Calculated properties

formula & symmetry & system & theory & remark & result \\
\hline
intermetallic WCo3 & I4/mmm & (100) facet, 7.1 Å thick & PBEsol & - & density of states N(E) averaged over approximately E_F ± 0.2 eV 1.256 states/eV per atom; near-E_F spin polarization -23.55 %; maximum site-projected spin moment 1.180 μ_B \\
Ca2AsI & R-3m & (11-20) facet, 10.8 Å thick & PBEsol & - & E_vac − E_CBM 2.6 eV \\
intermetallic V10Co & C2/m & (001) facet, 11.1 Å thick & HSE06 & - & vacuum work function 3.9 eV \\
intermetallic Pt5Ag3 & C2/m & copper atom occupying a silver lattice site (CuAg) (site 1 of 2), on 1 of 9 sublattice sites & optB86b-vdW & - & density of states N(E) averaged over approximately E_F ± 0.4 eV 0.945 states/eV per atom \\
intermetallic CaLa2YIn8 & R3m & - & BLYP & doubtful: it includes the strain energy of another functional's geometry & formation enthalpy -0.3 eV/atom \\
Ti2InN MAX phase & - & calcium atom occupying an indium lattice site (CaIn), on 1 of 8 sublattice sites & r²SCAN+SOC & - & density of states N(E) averaged over approximately E_F ± 0.4 eV 0.547 states/eV per atom \\
MgGa2Se2Te2 & C2 & indium atom occupying a magnesium lattice site (InMg), on 1 of 5 sublattice sites & r2SCAN & doubtful & substitution energy E_sub 2.1 eV \\
AlP & P42/mnm & (001) surface, 3.9 Å film & PBEsol & - & ionization energy 6.0 eV \\
intermetallic Rh3NiAl4 & P4/mmm & cobalt atom occupying a rhodium lattice site (CoRh) (14-fold site), on 1 of 12 sublattice sites & HSE06 & - & density of states N(E) averaged over approximately E_F ± 0.4 eV 0.247 states/eV per atom \\
Cs2SnCl2At2 & I4/mmm & F substituting for Cl, 1 in 10 & r²SCAN-L & doubtful: it includes the strain energy of another functional's geometry & substitution energy E_sub -1.3 eV \\
CsOsNO3 & Pnma & (010) facet, 10.9 Å thick & HSE06 & - & E_surf 0.1 J/m2 \\
HT-TiPtGe & - & (001) facet, 7.5 Å thick & r2SCAN & - & vacuum work function 4.4 eV \\